Relaxed structures from a DFT study of an ordered monolayer of the alcohol C18H38O (R-OH → RO* + ½ H2, R = octadecyl) on bare Pt(111)

They can include metastable forms, forms that only their symmetry keeps from distorting, and reference structures, such as a clean host or a free molecule. Many lattices were held, and may come from another functional. Learned potentials proposed many of the starting structures, and made any amorphous part.

A slab (18 C, 37 H, 1 O and 12 Pt atoms), relaxed in rev-vdW-DF2 with the first 6 atoms held:
68
Lattice="-4.1634 2.4037 0 0 -4.8075 0 0 0 48" pbc="T T F"
Pt 0 -3.205 1
Pt -1.388 -0.801 1
Pt -2.776 1.603 1
Pt -2.776 -1.603 3.266
Pt 0 -1.603 3.266
Pt -1.388 0.801 3.266
Pt -2.756 0.011 5.536
Pt -4.139 -2.416 5.56
Pt -1.386 -2.4 5.553
Pt -4.146 -0.797 7.798
Pt -2.761 -3.203 7.917
Pt -1.367 -0.8 7.853
H -1.586 -0.34 9.828
O -2.571 -3.286 9.931
H -3.269 -0.38 10.452
C -2.355 0.259 10.472
H -0.827 -3.831 11.793
H -0.762 -1.533 11.866
C -1.755 0.382 11.867
C -1.461 -0.968 12.511
H -2.458 0.96 12.495
H -2.388 -1.57 12.554
C -0.874 -0.813 13.914
H -4.111 2.195 13.857
H -4.033 -0.324 13.994
H -1.574 -0.226 14.54
C -0.565 -2.132 14.616
H -1.492 -2.733 14.691
H -3.206 1.067 15.93
C -4.131 0.463 16.009
H -3.122 -1.446 16.111
H -0.664 -1.342 16.627
C -3.816 -0.844 16.729
H -0.578 -3.851 16.813
H -2.287 -0.042 18.033
C -3.214 -0.642 18.118
H -2.21 -2.553 18.23
H -3.907 -0.037 18.734
C -2.902 -1.946 18.845
H -3.829 -2.546 18.933
H -1.375 -1.136 20.145
C -2.3 -1.738 20.233
H -1.289 -3.645 20.353
H -2.993 -1.132 20.847
C -1.984 -3.039 20.964
H -2.91 1.166 21.052
H -0.46 -2.225 22.267
C -1.386 -2.826 22.354
H -0.378 0.074 22.482
H -2.082 -2.218 22.964
C -1.076 -4.126 23.089
H -2.003 0.08 23.171
H -3.724 -0.911 24.404
C -0.487 -3.915 24.483
H -3.64 1.391 24.615
H -1.187 -3.308 25.088
C -0.185 -0.411 25.216
H -1.112 -1.014 25.278
C -3.783 -2.618 26.622
H -2.85 -2.023 26.566
H -2.782 0.282 26.752
H -0.326 -4.419 27.222
C -3.501 0.877 27.346
H -0.268 -2.124 27.378
H -2.028 -3.16 28.763
C -2.967 1.068 28.764
H -2.764 0.102 29.255
H -3.692 1.616 29.389

A slab (18 C, 37 H, 1 O and 12 Pt atoms), relaxed in rev-vdW-DF2 with the first 6 atoms held:
68
Lattice="-4.1634 2.4037 0 0 -4.8075 0 0 0 48" pbc="T T F"
Pt 0 -3.205 1
Pt -1.388 -0.801 1
Pt -2.776 1.603 1
Pt -2.776 -1.603 3.266
Pt 0 -1.603 3.266
Pt -1.388 0.801 3.266
Pt -0.1 -0.054 5.523
Pt -1.474 -2.506 5.576
Pt -2.91 -0.022 5.575
Pt -1.788 -1.028 7.761
Pt -0.453 -3.431 7.949
Pt -3.197 1.337 7.935
O -3.755 -2.167 9.59
H -1.332 -0.806 10.183
C -0.422 -0.332 10.618
H -3.565 0.186 10.76
H -0.752 -4.299 11.259
C -3.765 1.064 11.405
H -2.784 1.526 11.621
H -1.239 -2.239 12.513
C -0.257 -1.771 12.716
H -3.338 -1.231 12.892
H -0.47 -0.88 13.337
C -3.544 -0.335 13.507
H -2.558 0.137 13.682
H -0.959 -3.641 14.683
C -4.138 -0.758 14.848
H -3.042 -2.613 15.024
H -0.18 -2.262 15.46
C -3.235 -1.707 15.63
H -2.247 -1.229 15.774
H -0.623 -0.191 16.851
C -3.797 -2.117 16.989
H -2.697 0.837 17.145
H -3.985 -1.213 17.599
C -2.882 -3.067 17.756
H -1.891 -2.589 17.888
H -0.254 -1.557 18.991
C -3.428 1.327 19.121
H -2.323 -0.525 19.274
H -3.614 -2.577 19.733
C -2.506 0.381 19.884
H -1.516 0.861 20.011
H -4.039 -0.508 21.125
C -3.05 -0.027 21.252
H -1.943 -1.878 21.422
H -3.236 0.881 21.858
C -2.13 -0.968 22.024
H -1.14 -0.488 22.155
H -3.673 -1.848 23.26
C -2.684 -1.366 23.391
H -1.581 -3.217 23.588
H -2.875 -0.454 23.989
C -1.769 -2.3 24.179
H -0.781 -1.818 24.306
H -3.311 1.635 25.423
C -2.328 -2.679 25.549
H -1.207 0.292 25.796
H -2.531 -1.757 26.127
C -1.411 -3.587 26.364
H -0.428 -3.093 26.493
H -2.956 0.351 27.593
C -1.989 0.867 27.734
H -0.824 -0.946 28.073
H -2.223 -3.008 28.278
C -1.066 0 28.585
H -0.114 -4.29 28.789
H -1.525 -0.249 29.555

A slab (18 C, 37 H, 1 O and 12 Pt atoms), relaxed in rev-vdW-DF2 with the first 6 atoms held:
68
Lattice="-4.1634 2.4037 0 0 -4.8075 0 0 0 48" pbc="T T F"
Pt 0 -3.205 1
Pt -1.388 -0.801 1
Pt -2.776 1.603 1
Pt -2.776 -1.603 3.266
Pt 0 -1.603 3.266
Pt -1.388 0.801 3.266
Pt -2.739 -0.018 5.536
Pt -4.127 2.362 5.545
Pt -1.372 -2.438 5.563
Pt -4.072 -0.884 7.799
Pt -1.3 -0.89 7.854
Pt -2.67 1.516 7.915
H -1.6 -0.475 9.815
O -2.725 1.308 9.929
H -0.739 -3.855 10.479
C -1.749 0.481 10.474
H -3.156 -0.513 11.749
H -1.018 -1.824 11.839
C -2.179 -0.007 11.851
C -1.168 -0.948 12.496
H -2.341 0.878 12.494
H -0.184 -0.447 12.564
H -2.606 -1.895 13.804
C -1.619 -1.399 13.885
H -0.474 -3.233 13.959
H -1.786 -0.509 14.522
C -0.643 -2.338 14.587
H -3.821 0.562 14.678
H -2.111 -3.264 15.878
C -1.124 -2.77 15.972
H -4.151 -2.203 16.077
H -1.298 -1.872 16.595
C -0.161 -3.706 16.696
H -3.337 -0.809 16.79
H -1.636 0.186 17.987
C -0.651 -4.124 18.081
H -3.676 1.253 18.21
H -0.83 -3.221 18.695
C -3.853 2.16 18.818
H -2.867 -2.151 18.91
H -1.169 -1.147 20.115
C -0.183 -0.649 20.206
H -3.209 -0.078 20.352
H -0.363 -4.547 20.811
C -3.387 0.834 20.953
H -2.401 1.331 21.042
H -0.705 -2.461 22.254
C -3.883 0.441 22.343
H -2.745 -1.392 22.502
H -4.062 1.355 22.941
C -2.923 -0.475 23.097
H -1.937 0.023 23.182
H -0.238 -3.765 24.406
C -3.418 -0.859 24.49
H -2.274 -2.684 24.665
H -3.601 0.06 25.08
C -2.452 -1.762 25.251
H -1.468 -1.259 25.325
H -3.911 2.157 26.583
C -2.933 -2.136 26.653
H -1.776 0.859 26.839
H -3.119 -1.214 27.236
C -1.95 -3.02 27.414
H -0.971 -2.508 27.462
C -2.415 -3.366 28.828
H -3.378 0.903 28.81
H -2.559 -2.454 29.43
H -1.685 0.804 29.351

A slab (36 C, 74 H, 2 O and 28 Pt atoms), relaxed in rev-vdW-DF2 with the first 14 atoms held:
140
Lattice="-9.7146 -2.4037 0 0 -4.8075 0 0 0 48" pbc="T T F"
Pt -6.939 -5.609 1
Pt -4.163 -5.609 1
Pt -8.327 -3.205 1
Pt -5.551 -3.205 1
Pt -2.776 -3.205 1
Pt 0 -3.205 1
Pt -1.388 -0.801 1
Pt -8.327 -6.41 3.266
Pt -6.939 -4.006 3.266
Pt -4.163 -4.006 3.266
Pt -1.388 -4.006 3.266
Pt -5.551 -1.603 3.266
Pt -2.776 -1.603 3.266
Pt 0 -1.603 3.266
Pt -0.011 -4.795 5.545
Pt -6.936 -2.384 5.537
Pt -4.161 -2.393 5.521
Pt -8.315 -4.8 5.553
Pt -5.562 -4.801 5.556
Pt -2.76 -4.798 5.565
Pt -1.389 -2.375 5.555
Pt -4.167 -5.567 7.831
Pt -5.534 -3.155 7.827
Pt -2.806 -3.164 7.838
Pt -0.014 -3.154 7.818
Pt -8.329 -3.146 7.801
Pt -6.946 -5.536 7.91
Pt -1.404 -0.755 7.948
O -6.99 -5.821 9.873
O -1.15 -0.569 9.926
H -0.309 -2.473 10.235
H -5.731 -4.245 10.438
H -2.649 -3.044 10.447
H -7.476 -3.982 10.748
C -0.958 -1.71 10.738
C -6.673 -4.754 10.751
C -2.252 -2.359 11.23
H -3.006 -1.561 11.371
H -0.379 -1.331 11.611
H -8.277 -6.617 11.899
H -5.733 -6.179 12.037
C -6.507 -5.392 12.128
H -1.257 -3.891 12.392
H -3.63 -4.568 12.459
C -2.03 -3.113 12.541
C -7.8 -5.995 12.68
H -6.111 -4.632 12.823
H -8.514 -5.181 12.91
C -3.289 -3.754 13.125
H -4.109 -3.008 13.141
H -1.613 -2.404 13.286
H -6.87 -2.859 13.677
H -9.402 -3.151 13.796
C -7.555 -2.027 13.932
H -2.189 -4.966 14.544
C -3.068 -4.293 14.542
H -4.482 -1.121 14.493
C -8.824 -2.596 14.562
H -7.018 -6.229 14.686
H -9.478 -6.572 14.89
C -4.269 -5.041 15.121
H -5.171 -4.4 15.058
H -2.805 -3.447 15.21
H -7.911 -4.368 15.397
C -8.531 -3.518 15.745
H -0.703 -2.179 15.695
C -0.069 -1.65 16.435
H -7.911 -2.978 16.485
H -5.349 -2.423 16.464
C -4.075 -5.488 16.572
H -3.135 -1.261 16.656
H -0.677 -0.799 16.8
H -6.182 -5.763 16.995
C -5.236 -1.523 17.102
H -8.889 -5.857 17.231
H -3.941 -4.595 17.216
C -9.472 -4.991 17.601
H -1.67 -3.604 17.605
H -8.813 -4.47 18.323
C -1.006 -3.086 18.326
H -6.28 -3.747 18.404
C -5.073 -1.958 18.559
H -4.112 -2.496 18.677
H -1.583 -2.217 18.699
H -7.178 -2.315 18.927
C -6.214 -2.849 19.051
H -0.13 -0.092 19.123
H -5.001 -5.868 19.205
H -2.621 -5.012 19.514
C -0.696 -4.023 19.494
C -1.947 -4.5 20.23
H -0.023 -3.509 20.208
H -7.25 -5.092 20.335
C -6.065 -3.288 20.508
H -5.097 -3.812 20.637
H -2.511 -3.621 20.598
H -8.167 -3.672 20.86
C -7.199 -4.196 20.987
H -1.088 -1.509 21.036
H -6.014 -2.392 21.158
H -3.581 -1.601 21.416
C -1.649 -0.627 21.402
H -0.975 -4.923 22.117
C -2.907 -1.091 22.133
H -8.235 -6.441 22.27
C -7.05 -4.637 22.443
H -3.467 -5.013 22.495
H -6.08 -5.158 22.571
H -9.15 -5.024 22.803
C -8.181 -5.548 22.923
H -2.065 -2.909 22.956
H -7.001 -3.742 23.093
H -4.558 -2.994 23.307
C -2.626 -2.023 23.313
C -3.896 -2.478 24.03
H -1.958 -1.511 24.032
H -9.222 -2.984 24.208
C -8.026 -5.995 24.378
H -4.46 -1.587 24.371
H -7.059 -6.524 24.497
H -0.412 -3.965 24.741
C -9.16 -6.898 24.861
H -3.077 -4.29 24.89
H -7.965 -5.103 25.031
H -5.567 -4.37 25.198
C -3.639 -3.396 25.225
C -4.925 -3.839 25.925
H -2.982 -2.881 25.953
H -5.494 -2.942 26.234
H -0.547 -1.914 26.156
C -9.009 -2.539 26.316
H -8.054 -3.086 26.429
H -1.41 -0.468 26.729
C -0.454 -1.014 26.787
H -4.133 -5.647 26.861
H -8.929 -6.455 26.965
C -4.678 -4.73 27.142
H -5.624 -5.035 27.618
H -0.319 -1.347 27.828
H -4.074 -4.205 27.901

A slab (36 C, 74 H, 2 O and 28 Pt atoms), relaxed in rev-vdW-DF2 with the first 14 atoms held:
140
Lattice="-9.7146 -2.4037 0 0 -4.8075 0 0 0 48" pbc="T T F"
Pt -6.939 -5.609 1
Pt -4.163 -5.609 1
Pt -8.327 -3.205 1
Pt -5.551 -3.205 1
Pt -2.776 -3.205 1
Pt 0 -3.205 1
Pt -1.388 -0.801 1
Pt -8.327 -6.41 3.266
Pt -6.939 -4.006 3.266
Pt -4.163 -4.006 3.266
Pt -1.388 -4.006 3.266
Pt -5.551 -1.603 3.266
Pt -2.776 -1.603 3.266
Pt 0 -1.603 3.266
Pt -9.712 -7.188 5.506
Pt -8.316 -4.774 5.512
Pt -5.548 -4.766 5.549
Pt -4.193 -2.374 5.545
Pt -1.414 -2.359 5.514
Pt -2.75 -4.78 5.586
Pt -6.961 -2.397 5.649
Pt -0.012 -3.085 7.712
Pt -6.945 -5.459 7.844
Pt -4.177 -5.475 7.83
Pt -8.333 -3.057 7.913
Pt -2.79 -3.052 7.854
Pt -1.42 -0.63 7.905
Pt -5.557 -3.053 7.961
O -9.643 -3.068 9.601
H -3.337 -3.236 9.914
O -5.436 -3.152 9.959
H -0.301 -2.699 10.026
H -7.645 -4.891 10.492
C -9.675 -4.164 10.532
C -4.209 -2.867 10.564
H -4.039 -1.771 10.674
C -8.338 -4.415 11.216
H -0.741 -1.486 11.273
H -7.876 -3.451 11.498
H -4.58 -4.626 11.691
H -2.099 -4.25 11.81
C -4.169 -3.618 11.885
H -9.129 -6.194 12.175
H -6.709 -1.673 12.407
C -8.526 -5.307 12.451
C -2.79 -3.756 12.523
H -4.863 -3.126 12.589
H -2.355 -2.762 12.746
C -7.215 -5.773 13.093
H -6.529 -4.912 13.2
H -9.123 -4.755 13.204
H -3.437 -5.528 13.556
C -2.909 -4.583 13.801
H -0.919 -0.63 13.787
H -5.917 -3.156 14.447
H -8.234 -2.367 14.402
C -7.427 -6.419 14.469
C -1.599 -4.926 14.498
H -3.569 -4.051 14.514
H -1.076 -4.001 14.81
H -5.316 -1.582 14.986
C -6.179 -2.273 15.061
H -7.797 -5.644 15.17
H -2.386 -1.925 15.378
C -1.844 -1.016 15.71
H -9.602 -4.341 15.751
H -2.527 -5.307 16.411
H -5.089 -4.47 16.409
C -6.349 -2.718 16.517
C -0.581 -1.433 16.454
H -7.285 -3.301 16.615
H -0.046 -0.532 16.815
H -4.232 -3.001 16.9
C -5.18 -3.56 17.035
H -6.476 -1.825 17.161
H -1.416 -3.255 17.261
C -0.875 -2.361 17.63
H -8.645 -5.71 17.683
H -4.136 -5.781 18.338
H -1.569 -1.856 18.33
C -9.339 -5.206 18.385
C -5.317 -3.977 18.501
H -6.283 -4.5 18.644
H -3.212 -4.36 18.845
H -8.799 -4.313 18.755
C -4.181 -4.881 18.983
H -5.364 -3.072 19.139
H -0.472 -4.625 19.186
C -9.641 -6.138 19.556
H -7.702 -2.289 19.601
C -8.389 -6.586 20.305
H -0.616 -3.228 20.259
H -3.16 -2.328 20.259
C -4.319 -5.316 20.443
H -5.293 -5.826 20.582
H -7.842 -5.694 20.669
H -2.22 -0.925 20.783
C -3.195 -1.435 20.913
H -4.351 -4.42 21.093
H -9.237 -3.595 21.123
H -6.747 -3.661 21.516
C -8.686 -2.704 21.484
H -9.369 -6.999 22.19
H -2.185 -3.7 22.194
C -7.428 -3.151 22.226
C -3.344 -1.879 22.369
H -4.32 -2.389 22.496
H -6.878 -2.258 22.584
H -1.249 -2.297 22.726
C -2.225 -2.806 22.847
H -3.382 -0.986 23.022
H -8.263 -4.968 23.056
H -5.773 -5.032 23.42
C -7.711 -4.075 23.409
C -6.442 -4.515 24.137
H -8.387 -3.563 24.122
H -1.209 -5.059 24.15
C -2.39 -3.249 24.302
H -3.363 -3.764 24.419
H -5.887 -3.618 24.475
H -0.298 -3.645 24.694
C -1.271 -4.163 24.8
H -7.256 -6.327 25.002
H -2.443 -2.354 24.952
C -6.699 -5.429 25.335
H -4.764 -1.579 25.31
C -5.412 -5.862 26.038
H -7.36 -4.912 26.059
H -0.199 -1.583 26.149
H -2.41 -5.152 26.349
H -4.85 -4.961 26.349
C -1.453 -4.606 26.253
H -9.061 -2.532 26.716
C -0.305 -0.671 26.761
H -1.549 -3.71 26.895
H -6.221 -2.855 26.97
C -5.656 -1.951 27.251
H -4.71 -2.276 27.713
H -0.463 -0.986 27.804
H -6.241 -6.23 28.022

A slab (36 C, 74 H, 2 O and 28 Pt atoms), relaxed in rev-vdW-DF2 with the first 14 atoms held:
140
Lattice="-9.7146 -2.4037 0 0 -4.8075 0 0 0 48" pbc="T T F"
Pt -6.939 -5.609 1
Pt -4.163 -5.609 1
Pt -8.327 -3.205 1
Pt -5.551 -3.205 1
Pt -2.776 -3.205 1
Pt 0 -3.205 1
Pt -1.388 -0.801 1
Pt -8.327 -6.41 3.266
Pt -6.939 -4.006 3.266
Pt -4.163 -4.006 3.266
Pt -1.388 -4.006 3.266
Pt -5.551 -1.603 3.266
Pt -2.776 -1.603 3.266
Pt 0 -1.603 3.266
Pt -8.322 -4.807 5.496
Pt -5.512 -4.779 5.493
Pt -6.922 -2.406 5.496
Pt -1.394 -2.381 5.526
Pt -2.738 -4.743 5.6
Pt -4.162 -2.39 5.613
Pt -9.707 -2.453 5.671
Pt -6.867 -5.553 7.694
Pt -9.613 -5.555 7.797
Pt -4.137 -5.51 7.82
Pt -2.673 -3.208 7.942
Pt -8.253 -3.121 7.902
Pt -5.459 -3.1 7.907
Pt -1.305 -0.799 7.967
O -6.878 -3.114 9.583
O -2.095 -1.897 9.646
H -0.226 -2.816 9.936
H -7.354 -5.112 10.07
H -5 -5.073 10.522
C -6.962 -4.179 10.541
C -1.07 -2.362 10.529
H -2.025 -4.239 10.987
H -0.649 -1.475 11.038
C -5.632 -4.48 11.214
H -7.708 -3.844 11.292
H -5.095 -3.534 11.409
C -1.553 -3.397 11.529
H -9.343 -6.777 11.668
H -2.321 -2.956 12.19
H -6.631 -6.038 12.342
C -0.348 -3.875 12.349
H -4.269 -1.867 12.448
C -5.879 -5.242 12.519
H -9.524 -5.399 12.753
C -4.631 -5.88 13.126
H -1.248 -0.88 13.141
H -3.812 -5.137 13.18
H -6.334 -4.551 13.256
C -0.687 -4.808 13.51
H -8.47 -3.378 13.552
H -1.368 -4.29 14.213
C -9.152 -2.865 14.26
H -3.616 -3.379 14.395
H -5.824 -2.26 14.49
C -4.898 -1.65 14.518
H -8.594 -6.784 14.619
H -2.808 -1.935 15.015
C -3.756 -2.506 15.061
H -0.286 -2.275 15.085
H -5.105 -5.627 15.222
C -9.442 -3.79 15.441
H -7.508 -4.763 15.459
C -8.18 -4.247 16.172
H -0.4 -0.873 16.154
H -2.814 -4.809 16.308
H -7.62 -3.358 16.525
C -3.98 -2.998 16.491
H -4.955 -3.522 16.553
H -1.894 -3.414 16.886
H -9.024 -6.058 17.004
C -2.87 -3.93 16.98
H -4.059 -2.128 17.171
H -6.528 -6.138 17.371
C -8.464 -5.169 17.357
C -7.2 -5.625 18.086
H -9.135 -4.655 18.072
H -1.892 -1.418 18.217
H -6.642 -4.736 18.442
C -3.049 -4.408 18.421
H -4.026 -4.922 18.521
H -0.955 -4.831 18.769
H -8.041 -2.633 18.911
C -1.932 -0.535 18.885
H -3.097 -3.53 19.095
C -7.486 -6.551 19.269
H -5.548 -2.709 19.291
H -8.161 -6.039 19.981
C -6.224 -2.196 20.003
H -0.921 -2.815 20.131
C -2.087 -1.002 20.332
H -5.669 -6.114 20.36
H -3.06 -1.518 20.45
H -9.704 -3.819 20.677
H -7.067 -4.012 20.828
C -0.964 -1.93 20.796
H -2.13 -4.926 20.999
H -4.574 -4.084 21.21
C -6.512 -3.121 21.186
C -5.252 -3.574 21.922
H -7.19 -2.609 21.896
H -9.674 -6.613 22.054
C -1.119 -2.391 22.245
H -4.699 -2.684 22.281
H -2.095 -2.902 22.364
H -8.739 -5.214 22.598
H -6.089 -5.392 22.749
C -0.001 -3.322 22.715
H -1.16 -1.504 22.908
H -3.598 -5.464 23.12
C -5.535 -4.501 23.105
C -4.269 -4.948 23.834
H -6.21 -3.99 23.818
H -8.699 -3.18 23.99
H -3.712 -4.054 24.179
C -0.166 -3.777 24.166
H -1.138 -4.295 24.278
H -7.786 -6.579 24.544
C -8.759 -2.292 24.65
H -5.093 -1.954 24.686
H -0.22 -2.889 24.825
C -4.536 -5.866 25.028
H -2.605 -2.027 25.025
H -5.202 -5.351 25.747
C -3.259 -1.5 25.744
H -7.696 -4.541 25.961
H -2.696 -5.411 26.065
C -8.933 -2.748 26.099
H -0.179 -0.885 26.196
H -6.824 -3.1 26.533
C -7.787 -3.636 26.584
H -4.089 -3.299 26.66
H -9.017 -6.667 26.751
C -3.527 -2.396 26.952
H -2.591 -2.725 27.431
H -7.934 -3.96 27.626
H -4.125 -1.867 27.712

A slab (18 C, 37 H, 1 O and 16 Pt atoms), relaxed in rev-vdW-DF2 with the first 8 atoms held:
72
Lattice="-5.5512 0 0 0 -4.8075 0 0 0 48" pbc="T T F"
Pt -2.776 -3.205 1
Pt 0 -3.205 1
Pt -4.163 -0.801 1
Pt -1.388 -0.801 1
Pt -4.163 -4.006 3.266
Pt -1.388 -4.006 3.266
Pt -2.776 -1.603 3.266
Pt 0 -1.603 3.266
Pt -5.536 -4.722 5.511
Pt -2.787 -4.723 5.513
Pt -1.386 -2.328 5.524
Pt -4.163 -2.347 5.729
Pt -1.382 -0.465 7.74
Pt -4.161 -0.415 7.893
Pt -5.54 -2.819 7.981
Pt -2.78 -2.833 7.97
O -1.408 -2.835 9.636
H -0.993 -0.042 10.108
H -3.415 -4.605 10.317
C -1.399 -3.923 10.578
C -2.784 -4.201 11.138
H -0.694 -3.618 11.378
H -3.253 -3.254 11.461
H -4.644 -1.338 11.913
H -2.146 -1.279 11.983
C -2.734 -0.394 12.293
C -4.123 -0.837 12.754
H -4.732 -4.751 12.998
H -2.189 -4.754 13.147
H -0.437 -2.739 13.62
H -3.465 -2.652 13.742
C -4.084 -1.763 13.97
C -5.466 -2.214 14.446
H -0.535 -1.324 14.672
H -3.565 -1.246 14.802
H -1.766 -4.099 15.347
H -4.794 -4.013 15.448
C -5.413 -3.122 15.674
C -1.238 -3.569 16.165
H -1.857 -2.679 16.393
H -4.886 -2.593 16.494
H -3.074 -0.657 17.058
H -0.552 -0.553 17.171
C -1.179 -4.474 17.395
C -2.553 -0.125 17.88
H -3.179 -4.048 18.107
H -0.659 -3.941 18.216
H -4.385 -2.029 18.769
H -1.864 -1.917 18.881
C -2.492 -1.033 19.108
C -3.867 -1.496 19.591
H -4.495 -0.612 19.817
H -1.974 -0.501 19.931
H -0.143 -3.408 20.485
H -3.176 -3.287 20.597
C -3.805 -2.403 20.821
C -5.18 -2.867 21.305
H -0.26 -1.983 21.522
H -3.289 -1.868 21.643
H -1.447 -4.788 22.22
H -4.484 -4.645 22.325
C -5.117 -3.763 22.542
C -0.938 -4.228 23.03
H -1.576 -3.345 23.231
H -4.604 -3.22 23.36
H -2.783 -1.313 23.999
H -0.245 -1.18 24.079
C -0.873 -0.293 24.285
C -2.251 -0.738 24.776
H -2.881 -4.676 25.028
H -0.356 -4.542 25.087
H -2.179 -1.373 25.672

A slab (18 C, 37 H, 1 O and 16 Pt atoms), relaxed in rev-vdW-DF2 with the first 8 atoms held:
72
Lattice="-5.5512 0 0 0 -4.8075 0 0 0 48" pbc="T T F"
Pt -2.776 -3.205 1
Pt 0 -3.205 1
Pt -4.163 -0.801 1
Pt -1.388 -0.801 1
Pt -4.163 -4.006 3.266
Pt -1.388 -4.006 3.266
Pt -2.776 -1.603 3.266
Pt 0 -1.603 3.266
Pt -4.178 -2.442 5.546
Pt -2.784 -0.042 5.525
Pt -1.381 -2.448 5.574
Pt -0.012 -0.02 5.563
Pt -2.818 -3.268 7.832
Pt -4.195 -0.868 7.822
Pt -1.452 -0.876 7.842
Pt -0.047 -3.278 7.964
O -5.314 -3.159 9.943
H -1.539 -0.623 10.124
H -4.668 -0.328 10.242
C -5.307 -4.343 10.714
C -1.14 -0.093 11.03
H -1.827 -4.053 11.216
H -4.801 -4.054 11.661
H -3.001 -2.066 11.793
H -0.484 -1.921 11.968
C -1.125 -1.056 12.214
C -2.514 -1.536 12.637
H -3.154 -0.657 12.852
H -0.646 -0.55 13.078
H -4.407 -3.366 13.596
H -1.874 -3.346 13.643
C -2.467 -2.438 13.871
C -3.843 -2.849 14.397
H -4.431 -1.942 14.638
H -1.914 -1.917 14.678
H -0.137 -4.722 15.323
H -3.167 -4.651 15.39
C -3.776 -3.756 15.627
C -5.149 -4.196 16.136
H -0.208 -3.301 16.37
H -3.233 -3.232 16.439
H -1.433 -1.28 17.038
H -4.462 -1.182 17.137
C -5.084 -0.294 17.366
C -0.908 -0.749 17.857
H -1.53 -4.669 18.085
H -4.558 -4.571 18.185
H -2.751 -2.634 18.762
H -0.229 -2.545 18.862
C -0.848 -1.654 19.088
C -2.224 -2.103 19.581
H -2.842 -1.213 19.807
H -0.321 -1.124 19.907
H -4.065 -3.993 20.481
H -1.544 -3.896 20.589
C -2.166 -3.007 20.812
C -3.543 -3.458 21.3
H -4.165 -2.569 21.519
H -1.643 -2.474 21.631
H -5.378 -0.551 22.202
H -2.862 -0.437 22.317
C -3.488 -4.357 22.535
C -4.865 -0.004 23.018
H -5.493 -3.923 23.224
H -2.972 -3.82 23.356
H -1.189 -1.877 23.956
H -4.201 -1.782 24.056
C -4.818 -0.888 24.265
C -0.655 -1.316 24.742
H -1.274 -0.44 24.996
H -4.298 -0.344 25.076
H -0.6 -1.961 25.633

A slab (18 C, 37 H, 1 O and 16 Pt atoms), relaxed in rev-vdW-DF2 with the first 8 atoms held:
72
Lattice="2.7756 4.8075 0 -2.7756 4.8075 0 0 0 48" pbc="T T F"
Pt 0 1.603 1
Pt -1.388 4.006 1
Pt 1.388 4.006 1
Pt 0 6.41 1
Pt 0 3.205 3.266
Pt -1.388 5.609 3.266
Pt 1.388 5.609 3.266
Pt 0 8.012 3.266
Pt -1.382 2.408 5.535
Pt 0.013 4.809 5.549
Pt 1.394 2.42 5.558
Pt 2.772 4.805 5.566
Pt 0.021 1.603 7.83
Pt -1.38 4.005 7.83
Pt 0.02 6.413 7.838
Pt 1.395 4 7.959
O 1.439 4.051 9.968
H 0.543 5.949 10.004
H -1.277 4.155 10.134
C 0.648 5.01 10.631
C -0.738 4.533 11.043
H -1.32 5.412 11.383
H 1.232 5.314 11.526
H -0.256 2.535 11.712
H 0.011 7.588 11.871
C -0.719 3.454 12.122
C 0.668 7.953 12.683
H -0.058 3.786 12.948
H 0.207 8.899 13.034
H 1.172 6.012 13.514
H -1.349 6.277 13.595
C 0.692 6.956 13.842
C -0.693 6.641 14.409
H -1.436 2.543 14.65
H -1.16 7.577 14.775
H -0.203 4.675 15.166
H 0.067 0.127 15.306
C -0.664 5.611 15.539
C -2.045 5.296 16.115
H -0.001 5.972 16.349
H 0.268 1.425 16.489
H -1.549 3.328 16.868
H 1.496 3.588 17.027
C -2.009 4.265 17.243
C 2.167 3.949 17.831
H -1.34 4.626 18.048
H 1.708 4.885 18.208
H -0.103 6.79 18.581
H 0.169 2.23 18.745
C -0.564 7.725 18.958
C 0.838 2.597 19.548
H 0.105 8.088 19.762
H 0.373 3.531 19.923
H -1.425 5.441 20.301
H 1.621 5.684 20.473
C 0.888 1.568 20.678
C -0.483 1.245 21.273
H -1.216 6.742 21.478
H -0.948 2.179 21.648
H 0.038 8.901 22.028
H 0.305 4.331 22.204
C 2.347 5.025 22.404
C 0.979 4.7 23.002
H 0.241 0.588 23.204
H 0.514 5.63 23.384
H 1.494 2.737 23.747
H -1.028 2.98 23.96
C 1.036 3.669 24.131
C -0.336 3.361 24.729
H 1.715 4.035 24.923
H -0.79 4.27 25.159
H -0.274 2.607 25.529
